DFT results

Calculations on AlAu4Sc2La [R-3m] with DFT-r2SCAN yield a reflectance (450 nm) of 44 %, a reflectance (550 nm) of 55 %, a reflectance (633 nm) of 64 % and a reflectance (650 nm) of 65 %.

With DFT-r2SCAN, we obtain for Pd2V5Ti [P-4m2] a reflectance (450 nm) of 58 %, a reflectance (550 nm) of 65 %, a reflectance (633 nm) of 67 % and a reflectance (650 nm) of 68 %.

Calculations on Ag6GeO8S [I41/amd] with DFT-r2SCAN yield a reflectance (450 nm) of 21 %, a reflectance (550 nm) of 19 %, a reflectance (633 nm) of 19 % and a reflectance (650 nm) of 19 %.

With DFT-r2SCAN, we obtain for Ga2Au2Cu [Cmc21] a reflectance (450 nm) of 64 %, a reflectance (550 nm) of 65 %, a reflectance (633 nm) of 68 % and a reflectance (650 nm) of 68 %.

With DFT-r2SCAN, we obtain for AlNi2Sr [P63/mmc] a reflectance (450 nm) of 50 %, a reflectance (550 nm) of 50 %, a reflectance (633 nm) of 50 % and a reflectance (650 nm) of 52 %.

Calculations on Cu3Zr4 [I4/mmm] with DFT-r2SCAN yield a reflectance (450 nm) of 58 %, a reflectance (550 nm) of 60 %, a reflectance (633 nm) of 56 % and a reflectance (650 nm) of 55 %.

With DFT-r2SCAN, we obtain for IrBa2O3 [Immm] a reflectance (450 nm) of 17 %, a reflectance (550 nm) of 32 %, a reflectance (633 nm) of 43 % and a reflectance (650 nm) of 43 %.

With DFT-r2SCAN, we obtain for CuIr2Nb [I4/mmm] a reflectance (450 nm) of 56 %, a reflectance (550 nm) of 53 %, a reflectance (633 nm) of 52 % and a reflectance (650 nm) of 54 %.

With DFT-r2SCAN, we obtain for IrNi3Ge2 [Pmc21] a reflectance (450 nm) of 49 %, a reflectance (550 nm) of 52 %, a reflectance (633 nm) of 54 % and a reflectance (650 nm) of 54 %.

Calculations on CuIrRhTi [F-43m] with DFT-r2SCAN yield a reflectance (450 nm) of 64 %, a reflectance (550 nm) of 51 %, a reflectance (633 nm) of 57 % and a reflectance (650 nm) of 54 %.

With DFT-r2SCAN, we obtain for Fe2ErSi2 [I4/mmm] a reflectance (450 nm) of 39 %, a reflectance (550 nm) of 46 %, a reflectance (633 nm) of 47 % and a reflectance (650 nm) of 48 %.

With DFT-r2SCAN, we obtain for Pd9ZnSb2 [P4/mmm] a reflectance (450 nm) of 65 %, a reflectance (550 nm) of 65 %, a reflectance (633 nm) of 64 % and a reflectance (650 nm) of 64 %.

Calculations on GaYLa2O [P4/mmm] with DFT-r2SCAN yield a reflectance (450 nm) of 54 %, a reflectance (550 nm) of 56 %, a reflectance (633 nm) of 63 % and a reflectance (650 nm) of 64 %.

Calculations on Sn2AuIrLa [P21/m] with DFT-r2SCAN yield a reflectance (450 nm) of 42 %, a reflectance (550 nm) of 47 %, a reflectance (633 nm) of 49 % and a reflectance (650 nm) of 50 %.

With r2SCAN+rVV10, we obtain for Ta3In2Te6 [R32] a reflectance (450 nm) of 41 %, a reflectance (550 nm) of 40 %, a reflectance (633 nm) of 41 % and a reflectance (650 nm) of 41 %.

Calculations on TiVW [Imma] with DFT-r2SCAN yield a reflectance (450 nm) of 55 %, a reflectance (550 nm) of 61 %, a reflectance (633 nm) of 62 % and a reflectance (650 nm) of 63 %.

With DFT-r2SCAN, we obtain for LaRuSn3 [I4mm] a reflectance (450 nm) of 46 %, a reflectance (550 nm) of 53 %, a reflectance (633 nm) of 53 % and a reflectance (650 nm) of 53 %.

Calculations on Rh8YP2 [C2/m] with DFT-r2SCAN yield a reflectance (450 nm) of 61 %, a reflectance (550 nm) of 67 %, a reflectance (633 nm) of 67 % and a reflectance (650 nm) of 67 %.

Calculations on Al6YCa [Pmm2] with DFT-r2SCAN yield a reflectance (450 nm) of 65 %, a reflectance (550 nm) of 65 %, a reflectance (633 nm) of 65 % and a reflectance (650 nm) of 65 %.

With DFT-r2SCAN, we obtain for BaSrMg10 [Pmmm] a reflectance (450 nm) of 73 %, a reflectance (550 nm) of 75 %, a reflectance (633 nm) of 76 % and a reflectance (650 nm) of 76 %.

With DFT-r2SCAN, we obtain for Ba3AuIn3Ge2 [P-62m] a reflectance (450 nm) of 60 %, a reflectance (550 nm) of 55 %, a reflectance (633 nm) of 60 % and a reflectance (650 nm) of 60 %.

With DFT-r2SCAN, we obtain for Zn4Ag4Sc3 [Immm] a reflectance (450 nm) of 47 %, a reflectance (550 nm) of 55 %, a reflectance (633 nm) of 63 % and a reflectance (650 nm) of 65 %.

Calculations on Al2ZnTi3 [P4/mmm] with DFT-r2SCAN yield a reflectance (450 nm) of 51 %, a reflectance (550 nm) of 50 %, a reflectance (633 nm) of 52 % and a reflectance (650 nm) of 52 %.

With DFT-r2SCAN, we obtain for In2Au7CaSi2 [C2/m] a reflectance (450 nm) of 58 %, a reflectance (550 nm) of 63 %, a reflectance (633 nm) of 65 % and a reflectance (650 nm) of 66 %.